At the hybrid DFT (HSE06) level, Ba2Zn2Al [Immm, #71] (fixed Sr2Zn2Al cell) shows a calculated Eg of 0.00 eV.